First-principles data

crystal, symmetry, functional, calculated band gap Eg [eV]
SnInO3, P-31m, DD-r²SCANH, 3.05